First-principles data

1. 2H-silicon carbide, hexagonal wurtzite as starting point: PBEsol energy relative to the R3m structure 2.99 meV/atom